First-principles data

We ran r2SCAN meta-GGA on zirconium cobalt nitride (Zr<sub>4</sub>Co<sub>2</sub>N) [Fd-3m, cubic] and found that its E<sub>form</sub> is -0.72 eV/atom.
We ran r2SCAN+rVV10 on barium strontium manganese sulfide (BaSrMnS<sub>3</sub>) [Pnma, orthorhombic] and found that its magnitude of C<sub>Q</sub>(Sr) is 22.2 MHz, its highest Sr NQR frequency is 3.48 MHz, its electric field gradient V<sub>zz</sub> at Mn is 1.54 ×10²¹ V/m², its Mn quadrupolar asymmetry parameter η<sub>Q</sub> is 0.67, its magnitude of C<sub>Q</sub>(Mn) is 12.3 MHz and its highest Mn NQR frequency is 3.43 MHz.